Simulation summary

formula	system	theory	remark	A_iso(¹⁷⁷Hf) [MHz]	¹⁷⁷Hf anisotropic hyperfine parameter b (A∥ = a + 2b) [MHz]
monoclinic hafnium dioxide	Mn substitutional on Hf (Mn_Hf), charge +1, spin 2, about C1 symmetry, nucleus: Hf with 7 O at 2.04 to 2.22 Å, 3.1 Å from the atom with the most spin	HSE06	hardly checked against measurements for such a metal; the ground state is unsure; the isotropic part lacks core polarization	6.20	0.38